LDA gives TiZrGe in P4/nmm (remark: doubtful: the average over energy may be far from the value at the Fermi level itself, and can even change the other way) an average DOS within approximately ±0.2 eV of the Fermi level of 0.833 states/eV per atom. HSE06 predicts that BaLi3 in Pmmm has an average DOS within approximately ±0.2 eV of the Fermi level of 0.640 states/eV per atom and an average band velocity magnitude at EF of 3.985 10⁵ m/s. WC predicts that MgGe₅ in P6̄2m has an average DOS within approximately ±0.2 eV of the Fermi level of 0.435 states/eV per atom. LDA gives CaYSbS in R3m an average DOS within approximately ±0.2 eV of the Fermi level of 0.171 states/eV per atom and an average band velocity magnitude at EF of 4.772 10⁵ m/s. HSE06 predicts that Pb₃Ge₅ in Pmm2 has an average DOS within approximately ±0.2 eV of the Fermi level of 0.117 states/eV per atom. TM gives RhCo₅ in P4/mmm an average DOS within approximately ±0.2 eV of the Fermi level of 1.070 states/eV per atom, a spin polarization around the Fermi energy of -61.91 % and a largest local magnetic moment (spin contribution) of 1.833 Bohr magnetons. r2SCAN predicts that TiSnS₃Se in Cm has an average DOS within approximately ±0.2 eV of the Fermi level of 0.146 states/eV per atom. PBEsol gives CaCo2Ge2 in I4/mmm an average DOS within approximately ±0.2 eV of the Fermi level of 0.448 states/eV per atom. MS-PBEl predicts that CaPdGa₆ in P4/mmm (remark: doubtful: the cell isn't fully relaxed) has an average DOS within approximately ±0.2 eV of the Fermi level of 0.261 states/eV per atom. HSEsol gives CaCuPtSi2 in I-4m2 (+2.4% biaxial strain in the (001) plane) an average DOS within approximately ±0.2 eV of the Fermi level of 0.330 states/eV per atom, a strain energy of 9.953 meV atom⁻¹ and an average in-plane stress (tensile positive) of 3.989 GPa. r2SCAN predicts that ordered Nb₀.₄Ta₀.₆ in C2/m (on the lattice of Nb2Mo3) has an average DOS within approximately ±0.2 eV of the Fermi level of 1.218 states/eV per atom. PBEsol gives NbTaSi2C4 in P3m1 (-0.8% uniaxial strain along [11-20]) an average DOS within approximately ±0.2 eV of the Fermi level of 0.381 states/eV per atom, a strain energy of 0.813 meV atom⁻¹ and a stress along the uniaxial loading direction (positive for tension) of -2.605 GPa. r2SCAN+SOC predicts that LuHfN in P6̄m2 has an average DOS within approximately ±0.2 eV of the Fermi level of 0.364 states/eV per atom. MS2 predicts that LaPt₂Mg₂ in P4/mmm has an average DOS within approximately ±0.2 eV of the Fermi level of 0.511 states/eV per atom. r2SCAN predicts that Ti₄GeC₂P in P6̄m2 (on the lattice of Hf4GeC2P) (remark: doubtful: the average over energy may be far from the value at the Fermi level itself, and can even change the other way) has an average DOS within approximately ±0.2 eV of the Fermi level of 0.417 states/eV per atom. LDA gives Rh₅Ag in P4/mmm (at 4 GPa) an average DOS within approximately ±0.2 eV of the Fermi level of 1.301 states/eV per atom. HSE06 gives V₄N in Cmmm an average DOS within approximately ±0.2 eV of the Fermi level of 0.374 states/eV per atom. PBEsol predicts that TaNbCu₃Al₃ in P4mm has an average DOS within approximately ±0.2 eV of the Fermi level of 0.508 states/eV per atom, an arithmetic mean of the Voigt and Reuss shear moduli of 68.50 GPa, a Young's modulus (Voigt–Reuss–Hill average) of 177.9 GPa, an elastic constant C11 of 212.8 GPa, an elastic constant C12 of 122.3 GPa and an elastic constant C13 of 112.3 GPa. HSE06 gives CuAl in Amm2 an average DOS within approximately ±0.2 eV of the Fermi level of 0.195 states/eV per atom. r2SCAN+rVV10 predicts that ZrGa₂Ge in I4/mmm has an average DOS within approximately ±0.2 eV of the Fermi level of 0.506 states/eV per atom and an average band velocity magnitude at EF of 5.362 10⁵ m/s. LDA (VWN) predicts that ErHBr₂ in P6₃/mmc has an average DOS within approximately ±0.2 eV of the Fermi level of 2.957 states/eV per atom, a spin polarization around the Fermi energy of -96.50 % and a largest local magnetic moment (spin contribution) of 2.734 Bohr magnetons. HSE06 predicts that ScCuAg in I4mm has an average DOS within approximately ±0.2 eV of the Fermi level of 0.326 states/eV per atom and an average band velocity magnitude at EF of 6.118 10⁵ m/s. rMS-RPBEl predicts that Ru₂CuAl₃ in P3m1 (on the lattice of Ag2CuAl3) has an average DOS within approximately ±0.2 eV of the Fermi level of 0.656 states/eV per atom. MS-B86bl predicts that ZrTiZn in I4mm has an average DOS within approximately ±0.2 eV of the Fermi level of 0.985 states/eV per atom and an average band velocity magnitude at EF of 2.861 10⁵ m/s. vdW-DF-cx gives Ga3AlN3As in Pm (+2.4% biaxial strain in the (001) plane, other dimensions held) an average DOS within approximately ±0.2 eV of the Fermi level of 0.050 states/eV per atom. HSE06 gives TiCr₂CN₂ in P3m1 (remark: doubtful: the cells may be in different spin or electronic states, so their differences needn't come from the stated change) an average DOS within approximately ±0.2 eV of the Fermi level of 0.066 states/eV per atom. PBEsol predicts that Y3ScCu4 in P4/mmm has an average DOS within approximately ±0.2 eV of the Fermi level of 0.619 states/eV per atom, an arithmetic mean of the Voigt and Reuss shear moduli of 40.34 GPa, a Young's modulus (Voigt–Reuss–Hill average) of 104.0 GPa, an elastic constant C11 of 131.2 GPa, an elastic constant C12 of 55.16 GPa and an elastic constant C13 of 57.81 GPa. PBEsol gives delta-NbNi₃ (+1.6% biaxial strain in the (010) plane, other dimensions held) an average DOS within approximately ±0.2 eV of the Fermi level of 0.667 states/eV per atom, a strain energy of 10.00 meV atom⁻¹ and an average in-plane stress (tensile positive) of 8.067 GPa. HISS gives CeIr in P6₃/mmc an average DOS within approximately ±0.2 eV of the Fermi level of 0.701 states/eV per atom and an average band velocity magnitude at EF of 4.152 10⁵ m/s. PBEsol gives NiPd₅GeSi₂ in Amm2 an average DOS within approximately ±0.2 eV of the Fermi level of 0.214 states/eV per atom, an arithmetic mean of the Voigt and Reuss shear moduli of 49.89 GPa, a Young's modulus (Voigt–Reuss–Hill average) of 137.7 GPa, a VRH Poisson's ratio of 0.380, a polycrystalline longitudinal sound velocity of 5.154 km s⁻¹ and a vt (polycrystal) of 2.270 km s⁻¹. LDA (VWN) gives TaPd2Ga in P4/mmm an average DOS within approximately ±0.2 eV of the Fermi level of 0.637 states/eV per atom and an average band velocity magnitude at EF of 4.980 10⁵ m/s. vdW-DF3-opt2 gives GaSi5 in P-3m1 an average DOS within approximately ±0.2 eV of the Fermi level of 0.472 states/eV per atom.